Calculated properties

The initial uptake of HfI4 after the inhibitor bis(dimethylamino)dimethylsilane (100 Pa; a full layer wherever it stays) on Cu(111) (clean) vs. a-SiO<sub>2</sub> (4.1 OH nm⁻²) (10 Pa precursor partial pressure) was studied in transition-state theory on rev-vdW-DF2//r²SCAN+rVV10 (no better than guessing on published processes) (remark: this method missed its lab check on sticking probabilities; first steps on ideal surfaces, not a film's selectivity; one patch of a glass that a learned potential made; the reference surface relaxed to a lower form; the slab has a lower form; this approach missed its lab check on selectivity; uptake on Cu(111) may be too high; uptake on SiO2 may be too high), where its log10 uptake rate on Cu(111) minus log10 uptake rate on SiO<sub>2</sub> at 150 °C equals 7.9 and its log10 uptake rate on Cu(111) minus log10 uptake rate on SiO<sub>2</sub> at 250 °C equals 7.5.